DFT results

| Formula | Space group | Method | Remark | Formation energy [eV per atom] |
|---|---|---|---|---|
| Na2AgAsS4 | I-4 | MACE-MPA-0 (machine-learned potential) | - | -0.54 |
| Na5InO4 (sodium indium oxide) | C2/m | r2SCAN | - | -1.47 |
| intermetallic Ta4MoPd | P4/mmm | HSE06 | doubtful: it includes the strain energy of another functional's geometry | -0.18 |
| ordered Mg0.6Cd0.4O | I4/mmm | PBEsol | - | -2.04 |